* AgPd3Hf2 (space group P4mm, #99): r2SCAN meta-GGA resistivity at 300 K 9.0 μΩ cm
* TiSiO4 (titanium orthosilicate) (space group F-43m, #216), (001) in-plane biaxial strain of +1.5%: PBE0 calculated band gap 6.41 eV
* GaMg2Si (space group Amm2, #38), [100] axis strained uniaxially by -2.25%: SevenNet-l3i5 (machine-learned potential) lowest optical phonon at the zone centre (negative if imaginary) 87.66 cm⁻¹
* ordered In0.75Al0.25Sb (space group Pm, #6): GW (G0W0 from HSE06) calculated smallest direct gap 0.847 eV